First-principles data

famatinite-type Cu3AsSe4, Sn replacing As, 1-in-4 replacement by PBEsol → density of states within about 0.4 eV of the Fermi energy 0.388 states/eV per atom
Li2CaSiO4 in I-42m, (100) surface, 10.1 Å film by r2SCAN (remark: doubtful: the cell may not be fully relaxed) → electron affinity χ 2.72 eV
CoC2N2S2 in C2/m, nanosheet, layer count 3 by rVV10 → workfunction 4.95 eV
CdZn2S2Se(100) surface in I-4m2, 5.9 Å thick by r2SCAN → mean nearest-neighbour distance 2.358 angstrom, distance between the top and bottom atomic planes of the slab 4.307 angstrom, minimum distance between any two atoms 2.286 angstrom
Pb6S5Se in P-3m1 by PET-OMAD-S (machine-learned potential) → volume 26.2 Å³ per atom
Nb2O5 in Pbam, Cl replacing O (site 2 of 3), 1-in-20 replacement by PBE → lattice constant a 5.762 angstrom, b-axis lattice constant 12.52 angstrom, c-axis lattice parameter 3.599 angstrom, average distance from the impurity site to its closest neighbour 2.328 angstrom, ΔV_atom/V_atom 3.668 %
PtPdCd2 in C2/m, neutral Cd vacancy, 36-atom cell by r2SCAN → density of states within about 0.4 eV of the Fermi energy 0.436 states/eV per atom
MgZnSiS4 in Imma by PBEsol → ΔEf -0.78 eV atom⁻¹
epsilon-CoSi by PBE (remark: doubtful: it includes the strain energy of another functional's geometry) → ΔEf -0.58 eV atom⁻¹; vs expt.: formation enthalpy -24 kcal/mol (FeSi type)
NiAs-type CrTe by PBEsol → magnetic moment 1.80 μ_B/atom; vs expt.: saturation moment per atom 1.2 μB
Se in P3121, Sb substituting for Se, 1 in 27 by PBE (remark: doubtful: it includes the strain energy of another functional's geometry) → substitution energy E_sub -0.14 eV
Mg2Ge, (111)-oriented film, ~11 Å thick by PBE0@PBE → calculated electronic band gap 1.53 eV
PdNiSi2, (010)-oriented film, around 11 Å in thickness, indices relative to the ordered structure's axes by r2SCAN → workfunction 4.76 eV
ScIn3Al2N6 in P3m1, neutral In vacancy (site 2 of 3), supercell size: 36 atoms by PBEsol → avg. 1NN radial relaxation around the defect (+ outward, − inward) 0.098 angstrom, max. displacement of host atoms 0.161 angstrom
Hg2AsI in R3m, Se substituting for As, 25% Se by PBEsol → density of states within about 0.4 eV of the Fermi energy 0.202 states/eV per atom
WSiGe in Pmmn, Zr replacing W (next to 6 Ge and 4 Si), 1-in-8 replacement by PBE → lattice constant a 3.300 angstrom, b-axis lattice constant 8.150 angstrom, c-axis lattice parameter 6.640 angstrom, ⟨d⟩ from the doped site to its 10 NNs 2.761 angstrom, ΔV_atom/V_atom 2.303 %
Ge2SiC in P-4m2, neutral Ge antisite on the Si site, 32-site supercell, all Δμ = 0 relative to the elemental phases by AM05 (remark: doubtful: it includes the strain energy of another functional's geometry) → formation enthalpy 0.11 eV
HfZrCN in P4/mmm, neutral Zr vacancy, 32-atom cell by optB86b-vdW → density of states within about 0.4 eV of the Fermi energy 0.230 states/eV per atom
InGaNAs(11-20) surface in P3m1, 5.6 Å thick by PBEsol → electron affinity χ 4.70 eV
Cd2SeTe(11-20) surface in P3m1, 11.0 Å thick by r2SCAN+D3(BJ) → electron affinity χ 3.87 eV
TiNbRu2(110) surface in P4/mmm, 8.7 Å thick by LDA → workfunction 4.33 eV
Cs2NF in Imm2, (100) surface, 5.6 Å film by PBEsol → workfunction 1.57 eV
CaHfSi2 in Amm2 by LDA → lattice constant a 3.673 angstrom, b-axis lattice constant 3.998 angstrom, c-axis lattice parameter 10.14 angstrom, ρ 6.126 g/cm^3, mean nearest-neighbour distance 2.590 angstrom, minimum distance between any two atoms 2.421 angstrom
orthorhombic NiSi(001) surface in Pnma, 11.2 Å thick by WC → density of states within about 0.2 eV of the Fermi energy 0.401 states/eV per atom
C15 YRh2, La replacing Y, 12.5% La-doped by PBEsol → density of states within about 0.4 eV of the Fermi energy 0.701 states/eV per atom
MgCd3SSe3 in R3m by SevenNet-l3i5 (machine-learned potential) → volume 28.3 Å³ per atom
GeSi3(100) surface in Fmm2, slab thickness 9.7 Å, H-passivated by PBEsol → γ (relative to bulk and molecular H2) 0.245 J/m²
TiTaC2(11-20) surface in R-3m, 7.8 Å thick by PBE → workfunction 3.94 eV
HfZrS4 in P2/m, sheet, 2 layers by PBE+D3(BJ) → calculated electronic band gap 1.01 eV
bcc Fe(111) surface, 10.5 Å thick by EAM (force field) → specific surface energy 2.00 J/m²; vs expt.: Fe (Im-3m): mean surface energy 1.95 J/m² (in ultra high vacuum or helium)
Mo3Se4S2, sheet by PBE → ionization potential (IP) 5.47 eV
HfNbZrTiO8 in Pm by PBEsol → magnetic moment 0.08 μ_B/atom